Q: What does PW91 give for a (010) slab of orthorhombic Ta2AsP (No. 44) (6.8 Å thick film)?
A: The density of states N(E) averaged over approximately EF ± 0.2 eV is 0.506 states/eV per atom.

Q: What does LDA give for a neutral H interstitial in Al2AsSb (R3m) (28-atom cell)?
A: The calculated largest eigenvalue gap in the neighborhood of the Fermi level is 0.563 eV and the calculated energy gap between occupied and unoccupied states is 0.000 eV.

Q: What does PBE give for neutral vanadium on the Fe site in tetragonal intermetallic V2FePd (No. 123) (supercell of 32 atoms)?
A: The average outward breathing displacement of the defect's nearest neighbours is 0.044 Å and the maximum displacement of a host atom from its unrelaxed position is 0.136 Å.

Task: estimate the HSE06@PBE result for a nanosheet of monoclinic Sn2Pt2S3Se5 (No. 6) (N = 2 layers).
Answer: calculated VBM–CBM gap 1.50 eV

Q: What does PET-MAD-S 1.6 (machine-learned potential) give for orthorhombic PtPdGeSi (No. 31)?
A: The bulk elastic modulus is 149 GPa.

Task: estimate the PET-MAD-S 1.6 (machine-learned potential) result for monoclinic Zr4Ti2NbMoSi8 (No. 8).
Answer: bulk elastic modulus 151 GPa

Task: estimate the PBE result for a neutral Te vacancy in rhombohedral Li2GeTeO6 (No. 146) (pure-element reservoirs, 40-atom supercell) (remark: doubtful).
Answer: E_form 11.29 eV

Task: estimate the PBE result for a neutral Ge vacancy (site 4 of 7) in rhombohedral Ge7Si3 (No. 160) (supercell of 30 atoms).
Answer: average outward breathing displacement of the defect's nearest neighbours -0.363 Å and maximum displacement of a host atom from its unrelaxed position 0.441 Å

Q: What does PBEsol give for HfTi2N3 (I4/mmm)?
A: The lattice parameter a is 3.059 Å and the unit-cell parameter c is 12.97 Å.

Q: What does LDA give for a (100) slab of tetragonal SrLaCuO4 (strontium lanthanum copper oxide) (No. 107) (3.8 Å thick film)?
A: The ionization potential (IP) is 4.62 eV.

Q: What does PBEsol give for a substitutional Sn impurity at the Sb site in rhombohedral Au5Sb (gold antimonide) (No. 155) (substitution level 1/4) (remark: doubtful)?
A: The density of states N(E) averaged over approximately EF ± 0.4 eV is 0.294 states/eV per atom.

Q: What does PET-OMat-S (machine-learned potential) give for cubic intermetallic RuPt3 (No. 221)?
A: The mixing enthalpy (reference states: Pt and Ru, both in space group Fm-3m) is 41.11 meV atom⁻¹.